| Formula | Symmetry | Case | measured | Functional | Result |
|---|---|---|---|---|---|
| NiIrLaCa | Amm2, No. 38 | - | - | r²SCAN | lattice constant a 4.141 Å; lattice constant b 4.167 Å; lattice constant c 10.68 Å; density 7.752 g/cm³; mean distance to the nearest neighbour 2.713 Å |
| D019 Mn<sub>3</sub>Ge | - | +1.6% isotropic strain within the (0001) plane | unstrained Mn3Ge (hexagonal DO19, P63/mmc): a = 5.36, c = 4.32 Å | r²SCAN | lattice constant a 5.540 Å; lattice constant c 4.371 Å; density 6.787 g/cm³; mean distance to the nearest neighbour 2.696 Å; shortest distance from Mn to its first shell of neighbours 2.696 Å; longest distance from Mn to its first shell of neighbours 2.805 Å |
| LaYO3 | P-3m1 | at 2.5 GPa | - | r²SCAN | lattice constant a 3.784 Å; lattice constant c 11.85 Å; density 6.233 g/cm³; mean distance to the nearest neighbour 2.338 Å; shortest distance from O to its first shell of neighbours 2.250 Å; longest distance from O to its first shell of neighbours 3.131 Å |
| aluminum diboride | P6/mmm, No. 191 | under uniaxial strain of -1% in the [0001] direction | unstrained AlB2 (C32, P6/mmm): a = 3.01, c = 3.25 Å; unstrained AlB2 (P6/mmm): density = 3.19 g/cm³ (298 K) | r²SCAN | lattice constant a 2.993 Å; lattice constant c 3.229 Å; density 3.222 g/cm³; mean distance to the nearest neighbour 1.940 Å; shortest distance from B to its first shell of neighbours 1.728 Å; longest distance from B to its first shell of neighbours 1.728 Å |
| Cd3Sc3As3SeS2 | Cm | - | - | HSE06 | lattice constant a 7.412 Å; lattice constant b 12.85 Å; lattice constant c 7.369 Å; density 4.219 g/cm³; mean distance to the nearest neighbour 2.564 Å; β of the conventional cell 109.6 ° |
| TiZrSi | I4/mmm, No. 139 | - | - | r²SCAN | lattice constant a 3.778 Å; lattice constant c 14.76 Å; density 5.271 g/cm³; mean distance to the nearest neighbour 2.710 Å; shortest distance from Zr to its first shell of neighbours 2.765 Å; longest distance from Zr to its first shell of neighbours 2.828 Å |
| Au2CrO2 | P-3m1 | +0.5% biaxial strain in the (0001) plane | - | r²SCAN | lattice constant a 2.941 Å; lattice constant c 8.787 Å; density 12.06 g/cm³; mean distance to the nearest neighbour 2.083 Å; shortest distance from O to its first shell of neighbours 1.964 Å; longest distance from O to its first shell of neighbours 1.964 Å |
| InAl<sub>2</sub>GaAsBi<sub>3</sub> | Pm, No. 6 | at p = 3 GPa | - | r²SCAN | lattice constant a 7.557 Å; lattice constant b 4.346 Å; lattice constant c 7.586 Å; density 6.643 g/cm³; mean distance to the nearest neighbour 2.593 Å; shortest distance from As to its first shell of neighbours 2.484 Å |
| AlNiGe | F-43m, No. 216 | - | - | r²SCAN | lattice constant a 5.590 Å; density 6.019 g/cm³; mean distance to the nearest neighbour 2.421 Å; shortest distance from Al to its first shell of neighbours 2.421 Å; longest distance from Al to its first shell of neighbours 2.421 Å |
| WV<sub>4</sub>Ti | F-43m, No. 216 | - | - | r²SCAN | lattice constant a 6.999 Å; density 8.437 g/cm³; mean distance to the nearest neighbour 2.613 Å |
| GaAlSb<sub>2</sub>O<sub>8</sub> | P2, No. 3 | +1% isotropic strain within the (001) plane | - | r²SCAN | lattice constant a 4.547 Å; lattice constant b 5.560 Å; lattice constant c 4.944 Å; density 6.221 g/cm³; mean distance to the nearest neighbour 1.938 Å; shortest distance from O to its first shell of neighbours 1.889 Å |
| TeO2 | Fdd2 | - | TeO2 (tetragonal, P41212): density = 5.99 g/cm³ (298 K, X-ray density) | HSE06 | lattice constant a 8.244 Å; lattice constant b 10.34 Å; lattice constant c 4.559 Å; density 5.458 g/cm³; mean distance to the nearest neighbour 1.871 Å; shortest distance from O to its first shell of neighbours 1.871 Å |